Simulation summary

| Formula | Space group | System | Theory | Remark | Calculated band gap [eV] | lab value |
|---|---|---|---|---|---|---|
| TiCuAl | Imma | - | GGA-PBEsol | - | 0.00 | - |
| stannite Cu<sub>2</sub>CdSnS<sub>4</sub> | - | -1% uniaxial strain along [110] | AM05 | doubtful: the gap is so narrow that the bands may be crossed or inverted | 0.09 | unstrained Cu2CdSnS4 (tetragonal, I-42m): band gap = 1.38 eV |
| Li<sub>2</sub>Se | Pn-3m, no. 224 | - | AM05 | - | 2.53 | - |
| Ta<sub>2</sub>WRu<sub>4</sub>Co | C2/m, no. 12 | - | GGA-PBEsol | - | 0.00 | - |
| stannite-type Cu<sub>2</sub>ZnSiTe<sub>4</sub> | - | +3% biaxial strain in the (110) plane, other dimensions held | HSE | - | 0.86 | unstrained Cu2ZnSiTe4 (tetragonal, I-42m): band gap = 1.47 eV |
| LiSrH<sub>3</sub> | Pm-3m, no. 221 | on the lattice of LiBaH3 | HSE06@PBE | - | 2.76 | - |
| In<sub>4</sub>Al<sub>2</sub>P<sub>5</sub>As | P3m1, no. 156 | -1.6% biaxial strain in the (0001) plane | GGA-PBEsol | - | 0.68 | - |
| Sn3SeTe2 | P-3m1 | +0.5% uniaxial strain along [0001] | GGA-PBEsol | - | 0.00 | - |
| monoclinic VNiCl₄I₂ | C2/m | - | PBEsol+DMFT | - | 0.00 | - |
| CsK<sub>2</sub>Ag<sub>3</sub>C<sub>6</sub> | C2/m, no. 12 | on the lattice of RbK2Ag3C6 | GW (G0W0 from HSE06) | - | 4.63 | - |
| PNO<sub>2</sub>F<sub>6</sub> | C2/m, no. 12 | - | DFT-LDA | - | 3.46 | - |
| Ca<sub>3</sub>Al<sub>2</sub>S<sub>5</sub>Se | R3, no. 146 | - | HSE | - | 3.05 | - |
| Mo<sub>2</sub>STe<sub>3</sub> | P3m1, no. 156 | +3% biaxial strain in the (0001) plane | rev-vdW-DF2 | - | 0.00 | - |
| SrAu<sub>2</sub>SnSe<sub>4</sub> | I222, no. 23 | at 2 GPa | HLE17 | - | 0.88 | - |
| SrSnO3 | P63mc | at 15 GPa | HSE | - | 4.58 | SrSnO3 (Pnma) at ambient pressure: band gap = 3.93 eV |
| ZrTeS<sub>2</sub> | Pm, no. 6 | +3% biaxial strain in the (001) plane, other dimensions held | OFR2 | - | 0.42 | - |